At the DFT (r2SCAN) level, cubic BeCd3Se4 (space group P-43m, cubic) shows a net magnetization of 0.0 μB per atom.

At the DFT (r2SCAN) level, monoclinic MoO16Zn15 (space group Cm, monoclinic) shows a maximum atomic magnetic moment μ_max of 1.28 μB, a magnetization of 0.00 T, a spin polarization ratio at the Fermi energy (absolute value) of 0.00 % and a ferromagnetic stabilization energy relative to the lowest competing magnetic order of -15 meV per magnetic atom.

At the DFT (r2SCAN) level, tetragonal MgP2 (space group P43212, tetragonal) shows a modulus of rigidity (G) of 25 GPa and a Young's modulus of elasticity of 65 GPa.

At the HSE06 with spin-orbit coupling where it matters, at 300 K level, orthorhombic BaCuTe3Y (space group Cmcm, orthorhombic) shows a HSE06 density-of-states hole mass mdh of 0.36 mₑ.

According to the study of adsorption in HSE06+D4 (starting from r2SCAN's structures), the (10-10) surface of Y2Ni12Si7 (space group P-6) has a H* adsorption energy ΔE_ads (hybrid DFT, HSE06+D4) of -0.98 eV.

According to DFT (r2SCAN), the (100) surface plane of C15b Ni5Zr has an E_vac − EF of 4.7 eV.

According to DFT (r2SCAN), antiperovskite Co3NZn has a bulk modulus B of 218 GPa.

At the r2SCAN+rVV10 level, the (001) surface plane of monoclinic Al2CaO4 (space group P21/m, monoclinic) shows a surface formation energy of 1.5 J m⁻².

According to RPBE against the same mixture relaxed again, tetragonal AgAl24Ti7 (space group P4/mmm, tetragonal) (compare: mixture) has a RPBE energy relative to the mixture of competing phases of 18 meV/atom.

According to r2SCAN+rVV10, tetragonal Au3Rh3Sc2 (space group P4mm, tetragonal) has a modulus of rigidity (G) of 73 GPa and a Young's modulus of elasticity of 192 GPa.

At the DFT (r2SCAN) level, the (130) surface plane of orthorhombic Ir2Tc (space group Cmcm, orthorhombic) shows an E_vac − EF of 5.1 eV.

At the r2SCAN+rVV10 level, monoclinic As16Ba12Na15Pt (space group Cm, monoclinic) shows a bulk modulus B of 35 GPa.

According to DD-r2SCANH with spin-orbit coupling, AlGeSe (space group R-3m) has a DD-r2SCANH minimum direct gap minus fundamental gap of 0.02 eV.

According to DFT (r2SCAN), low-temperature Ir2LaSi2 has a particle elongation (Gibbs–Wulff construction) of 1, a flatness of the equilibrium crystal shape of 1.253, a Wulff area ratio A_{hkl}/A_total for the dominant form of 28 %, an area-weighted mean surface energy from the Wulff construction of 1.63 J m⁻², an E_f of a 5 nm nanoparticle of -0.898 eV per atom and an equilibrium crystal shape (ECS) sphericity Ψ of 0.95.

According to DFT (r2SCAN), the (21-31) surface of BaPd3Sn2 (space group P6mm) has a surface formation energy of 0.8 J m⁻².

According to r2SCAN+rVV10, orthorhombic AlSe6Y3 (space group Cmc21, orthorhombic) has a calculated electronic band gap of 2.1 eV.

According to DFT (r2SCAN), Ag8Al (space group I4/mmm) has a density of 9.65 g/cm3, an energy relative to the most stable decomposition products of 24 meV/atom, a cohesive energy (E_coh) of 2.96 eV per atom and a D(EF) of 0.27 per eV per atom.

At the DFT (r2SCAN) level, monoclinic CaFeLaO6Sn (space group Pc, monoclinic) shows a formation energy of -2.6 eV per atom.

At the hybrid DFT (HSE06) level, orthorhombic SeSi (space group Pnma, orthorhombic) shows a calculated direct gap Eg^dir of 0.74 eV.

According to DFT (r2SCAN), monoclinic Al3Mn4 (space group C2/m, monoclinic) has a modulus of rigidity (G) of 57 GPa and a Young's modulus of elasticity of 136 GPa.

At the r2SCAN+rVV10 level, cubic CoMn (space group Pm-3m, cubic) shows a density of 8.33 g/cm3, an energy relative to the most stable decomposition products of 63 meV/atom, a cohesive energy (E_coh) of 4.36 eV per atom and a D(EF) of 0.73 per eV per atom.

According to r2SCAN+rVV10, monoclinic Cu2GeSTe2 (space group Cc, monoclinic) has a modulus of rigidity (G) of 26 GPa and a Young's modulus of elasticity of 69 GPa.

According to RPBE, the (111) surface plane of L12 InLa3 (space group Pm-3m, cubic) has an E_ads(O) from RPBE of -2.91 eV, a CO adsorption energy (RPBE) of -1.62 eV and a RPBE ΔΔE_ads (O − CO) of -1.29 eV.

According to the study of a defect (r2SCAN, against HSE06's band edges), tin substituting for nitrogen (Sn_N) in orthorhombic AlInN2 (space group Pna21, orthorhombic) has a defect formation energy E_f (most stable site, EF at mid-gap, growth conditions favoring the defect) of 6.39 eV.